{"compound": "CaZnSbF", "space_group": "P4/nmm, No. 129", "method": "r²SCAN + SOC", "remark": "The undoped crystal's own electrons and holes change the coefficient by 10 μV/K or more up to 10¹⁹ per cm³ at 600 K and up to 10¹⁹ at 900 K, and the second set's often at heavier doping and lower temperature too. Those values, of which some even have their sign reversed, hang on the gap, and on giving electrons and holes the same relaxation time. r2SCAN usually makes a gap too narrow. HSE06 gives these bands a gap of 0.76 eV", "intrinsic a-axis thermopower at 300 K [uV/K]": -224, "intrinsic a-axis thermopower at 600 K [uV/K]": -111, "intrinsic a-axis thermopower at 900 K [uV/K]": -53, "undoped thermopower at 300 K with ∇T along c [uV/K]": -711, "undoped thermopower at 600 K with ∇T along c [uV/K]": -356, "undoped thermopower at 900 K with ∇T along c [uV/K]": -229}
{"compound": "LaBi5O9", "space_group": "Cm, No. 8", "method": "r²SCAN + SOC", "remark": "The undoped crystal's own electrons and holes change the coefficient by 10 μV/K or more up to 10¹⁸ per cm³ at 900 K, and the second set's often at heavier doping and lower temperature too. Those values hang on the gap, and on giving electrons and holes the same relaxation time. r2SCAN usually makes a gap too narrow. HSE06 gives these bands a gap of 2.06 eV", "undoped Seebeck coefficient at 900 K [uV/K]": -503}